DFT results

AuTi3H3 (Pm-3n, no. 223), crystal structure from r2SCAN by LAK + Boltzmann transport with a constant mean free path (remark: the same calculation in r2SCAN missed its lab check) → low-field ordinary Hall constant at 295 K (positive if hole-like) 3.68 ×10⁻¹⁰ m³/C
SrMg (Pm-3m) by PBEsol + Boltzmann transport with electron-phonon scattering (remark: the same calculation in r2SCAN missed its lab check on Hall coefficients for a constant mean free path) → low-field ordinary Hall constant at 295 K (positive if hole-like) 3.03 ×10⁻¹⁰ m³/C, phonon-limited Hall mobility μH at 295 K 14 cm2/V·s
Bi2Pd2Sr (P4/nmm, no. 129), crystal structure from r2SCAN by LAK + Boltzmann transport with a constant mean free path (remark: the same calculation in r2SCAN missed its lab check; without dispersion, so weakly bound layers or chains may lie too far apart; a component's sign depends on the scattering that is assumed; so anisotropic that a polycrystal's value can lie far from the mean) → weak-field ordinary Hall coefficient at 295 K with the magnetic field along the a axis 3.40 ×10⁻¹⁰ m³/C, low-field ordinary Hall coeff. (295 K, B ∥ c, n-type negative) 1.02 ×10⁻¹⁰ m³/C, orientationally averaged weak-field ordinary Hall coefficient at 295 K 2.61 ×10⁻¹⁰ m³/C
Sn7La3 (Cmmm, no. 65), at the r2SCAN equilibrium geometry, lattice constants ordered a < c < b by PBEsol + Boltzmann transport with a constant relaxation time (remark: the same calculation in r2SCAN missed its lab check on Hall coefficients for a constant mean free path) → weak-field ordinary Hall coefficient at 295 K with the magnetic field along the a axis 0.097 ×10⁻¹⁰ m³/C, initial slope dρ_H/dB of the ordinary Hall resistivity for B ∥ b at 295 K (negative if electron-like) -5.97 ×10⁻¹⁰ m³/C, low-field ordinary Hall coeff. (295 K, B ∥ c, n-type negative) 11.3 ×10⁻¹⁰ m³/C, orientationally averaged weak-field ordinary Hall coefficient at 295 K 1.82 ×10⁻¹⁰ m³/C
PbCa3 (Pm-3m, no. 221), crystal structure from r2SCAN by PBEsol + Boltzmann transport with a constant relaxation time (remark: the same calculation in r2SCAN missed its lab check on Hall coefficients for a constant mean free path; it has a gap, or nearly one, in some functional, so may be no metal; the lattice has imaginary phonons at 295 K in one or more functionals) → low-field ordinary Hall constant at 295 K (positive if hole-like) -70.2 ×10⁻¹⁰ m³/C
AlScCu2 (Fm-3m, no. 225), crystal structure from r2SCAN by PBEsol + Boltzmann transport with a constant relaxation time (remark: the same calculation in r2SCAN missed its lab check on Hall coefficients for a constant mean free path) → low-field ordinary Hall constant at 295 K (positive if hole-like) 0.321 ×10⁻¹⁰ m³/C
BaPt2Cd4 (P42/mnm), r2SCAN structure by LAK + Boltzmann transport with a constant relaxation time (remark: the same calculation in r2SCAN missed its lab check on Hall coefficients for a constant mean free path) → weak-field ordinary Hall coefficient at 295 K with the magnetic field along the a axis 1.95 ×10⁻¹⁰ m³/C, low-field ordinary Hall coeff. (295 K, B ∥ c, n-type negative) 4.40 ×10⁻¹⁰ m³/C, orientationally averaged weak-field ordinary Hall coefficient at 295 K 2.77 ×10⁻¹⁰ m³/C
Zr2Ni3Si4 (Cmce), r2SCAN structure, axes a < c < b by r2SCAN+SOC + Boltzmann transport with a constant relaxation time (remark: the same calculation in r2SCAN missed its lab check on Hall coefficients for a constant mean free path; a component's sign depends on the scattering that is assumed; so anisotropic that a polycrystal's value can lie far from the mean) → weak-field ordinary Hall coefficient at 295 K with the magnetic field along the a axis 15.4 ×10⁻¹⁰ m³/C, initial slope dρ_H/dB of the ordinary Hall resistivity for B ∥ b at 295 K (negative if electron-like) 3.26 ×10⁻¹⁰ m³/C, low-field ordinary Hall coeff. (295 K, B ∥ c, n-type negative) 0.999 ×10⁻¹⁰ m³/C, orientationally averaged weak-field ordinary Hall coefficient at 295 K 6.56 ×10⁻¹⁰ m³/C